DFT results

| Formula | Symmetry | Case | Theory | Remark | Surface energy [J/m^2] |
|---|---|---|---|---|---|
| WNi4 | I4/m | (101) surface, 6.0 Å film | HSE06 hybrid DFT | doubtful: it includes the strain energy of another functional's geometry | 3.06 |
| (110)-oriented Pt4Fe surface | I4/m, #87 | 8.7 Å thick film | r2SCAN meta-GGA | - | 2.20 |
| VW8 | I4/mmm | (110) surface, 19.9 Å film | PET-OMat-S (machine-learned potential) | - | 3.19 |
| (101)-oriented Ir5NbTa4 surface | P4/mmm, #123 | 11.3 Å thick film | rev-vdW-DF2 | doubtful: it includes the strain energy of another functional's geometry | 3.21 |
| (10-11)-oriented uranium diboride surface | P6/mmm, #191 | 11.0 Å thick film | DFT (PBEsol) | - | 3.00 |
| (110)-oriented GaCdNO surface | Pca2_1, #29 | 8.9 Å thick film | r2SCAN meta-GGA | - | 1.60 |
| (11-20)-oriented palladium(II) sulfide surface | P6_3/mmc, #194 | 9.0 Å thick film | BLYP | doubtful: it includes the strain energy of another functional's geometry | 0.20 |
| (110)-oriented Hf3Lu4O12 surface | P-1, #2 | 7.8 Å thick film | HSE06 hybrid DFT | - | 1.25 |